DFT results

BaRhGe₃ (space group I4mm, #107), r²SCAN geometry; r2SCAN with spin–orbit coupling; average Fermi velocity: 6.35 ×10⁵ m/s
Nb₂OsB₂ (space group P4/mnc, #128), r²SCAN geometry; HSE06; average Fermi velocity: 3.94 ×10⁵ m/s
Ti6Ge5 (space group Ibam), r2SCAN structure, axes c < a < b; LAK; average Fermi velocity: 1.94 ×10⁵ m/s
Heusler LiAg₂In, r²SCAN geometry; HSE06; average Fermi velocity: 14.7 ×10⁵ m/s
YRu₄Sn₆ (space group I-42m, #121), r²SCAN geometry; r2SCAN; average Fermi velocity: 1.74 ×10⁵ m/s
CaZnGe (space group P63/mmc), r2SCAN structure; PBEsol; average Fermi velocity: 4.56 ×10⁵ m/s
L12 VIr₃, r²SCAN geometry; LAK; average Fermi velocity: 6.91 ×10⁵ m/s
NbRhSi (space group Pnma, #62), geometry optimized at the r²SCAN level, axis convention b < a < c; PBEsol; average Fermi velocity: 2.99 ×10⁵ m/s
I (space group Immm, #71), r2SCAN-relaxed structure, a < b < c; PBEsol (remark: without dispersion, so weakly bound layers or chains may lie too far apart; the lattice has imaginary phonons at 295 K in one or more functionals); average Fermi velocity: 12.6 ×10⁵ m/s
TiBe (space group Pm-3m, #221), r²SCAN geometry; HSE06 (remark: it may really have a gap in this method); average Fermi velocity: 4.50 ×10⁵ m/s
Al₅W (space group P6₃22, #182), r²SCAN geometry; PBEsol; average Fermi velocity: 7.72 ×10⁵ m/s
Cs7O (space group P-6m2), r2SCAN structure; r2SCAN; average Fermi velocity: 3.76 ×10⁵ m/s
RhPb₂ (space group I4/mcm, #140), r²SCAN geometry; LAK; average Fermi velocity: 6.59 ×10⁵ m/s
Hf₂CuSb₃ (space group P-4m2, #115), r²SCAN geometry; LAK; average Fermi velocity: 5.87 ×10⁵ m/s
TlBi2 (space group P6/mmm), r2SCAN structure; LAK (remark: without dispersion, so weakly bound layers or chains may lie too far apart; the lattice has imaginary phonons at 295 K in one or more functionals); average Fermi velocity: 12.7 ×10⁵ m/s
Y₅Pt₃ (space group P6₃/mcm, #193), r²SCAN geometry; HSE06; average Fermi velocity: 3.16 ×10⁵ m/s